Rh7Au (Fm-3m, No. 225); GFN1-xTB (tight binding); B_0 183 GPa
Ba2Pd3O5 (Cmmm, No. 65); PBEsol; D(E) averaged from about 0.2 eV below to about 0.2 eV above E_F 0.604 states/eV per atom
Zn2SnGeP4 (C2, No. 5), I-4 order; r2SCAN; volume per atom 21 A^3/atom
NaSbTe2 (Amm2, No. 38), P1 order with 50% unlike pairs; PBEsol; formation energy -0.4 eV atom⁻¹